Simulation summary

We ran DFT-PBEsol on the Au–vacancy pair (AuRh–VRh) in face-centered cubic rhodium (minimum-energy geometry along the jump path) (remark: this method missed its lab check) and found that its trace of the relaxation volume tensor is -1.5 Å³. When an In-on-Al substitution (InAl) in scandium trialuminide [Pm-3m] (chemical potentials bounded by the elemental phases or spontaneous vacancy formation, competing compounds not considered) is calculated with RPBE on r2SCAN geometries (remark: not checked against measurements), the defect formation energy of dissolved In, Al-rich chemical potentials, bulk In reference is 0.56 eV and the defect formation energy of dissolved In, Sc-rich chemical potentials, bulk In reference is -0.02 eV. We ran DFT (r2SCAN) on a Ga atom (bonded to 6 O; to 5 O without the defect; 2.49 Å from the defect) at interstitial H (charge -1; as a hydroxyl; nearest metals Ga at 2.4 Å, Ga at 2.5 Å, Zn at 2.5 Å, Zn at 2.7 Å and In at 2.9 Å) in underdense amorphous InGaZnO4 of density 5.53 g/cm³ (remark: such values missed their lab check; a learned potential made the glass; metals trap two of the electrons, and in HSE06 such forms are almost never as stable as charge +1; includes a lasting rearrangement of the glass) and found that its ⁷¹Ga quadrupole coupling C_Q (eQV_zz/h) is 17.4 MHz and its EFG asymmetry parameter η is 0.55. We ran ωB97M-V//ωB97X-D3(BJ) on the gas-phase dissociation TaMeCl2⁻ → TaCl2⁻ + CH3 (remark: not checked against measurements; a ground state's spin is unsure) and found that its energy of dissociation at 0 K is 2.55 eV. When adsorbed SiCl2 on CoSi(100) (mixed Co/Si termination, O precoverage 10.2 nm⁻²) (1.17 nm² of surface per periodic cell) is calculated with optB88-vdW//rev-vdW-DF2 (remark: the same calculation in rev-vdW-DF2 missed its lab check on clean surfaces; the surface itself rearranges; the layer rearranges into a lower form than its reference; the layer has a lower arrangement that the search missed; may include a further rebuilding of the surface), the ΔE_ads (negative for stable adsorption) is -2.04 eV and the change in E_ads with respect to the pristine surface (positive = less strongly bound) is 0.25 eV. When an O vacancy with 2 Al in place of 2 Hf beside it near the interface of monoclinic HfO2(001) on amorphous SiO2 (0.7 Å from interface 1, on the monoclinic HfO2 side) is calculated with hybrid DFT (HSE06) (remark: one site in one model; shallow levels aren't counted), the lowest-energy charge state with the Fermi level at the valence-band maximum of monoclinic HfO2 is 2 e and the q_stable (EF at CBM of m-HfO2) is -2 e. When the reaction O-H* + Hf(NMe2)4 → O-Hf(NMe2)3* + HNMe2 (with further changes of bonds; Hf(NMe2)4 = tetrakis(dimethylamido)hafnium) on amorphous Si2N2O surface terminated with 1.7 NH2, 3.4 OH and 3.4 NH groups per nm² (surface cell area 1.18 nm², p = 10 Pa) is calculated with transition-state theory on rev-vdW-DF2//r2SCAN+rVV10 (remark: this method missed its lab check on sticking probabilities; crowded by its periodic images; its edge-sharing tetrahedra may be unusually reactive; one patch of a glass that a learned potential made; the adsorbed molecule has a nearly broken bond; the slab has a lower form; with estimated vibrations), the activation energy for reaction out of the adsorbed state from the Arrhenius equation at 250 °C is 0.08 eV and the log10(k/s⁻¹) from the adsorbed state at 250 °C is 10.6. When the reaction TiBr4* + Si* → TiBr3* + SiBr* on Si-terminated C54-TiSi2(111) is calculated with harmonic transition-state theory on rev-vdW-DF2 (remark: this method missed its lab check on barriers; the barrier may be too low, as DFT didn't follow the whole path), the log₁₀(k_−1/s⁻¹), reverse step, per site with θ = 1 for each reacting adsorbate, T = 300 °C is 7.3.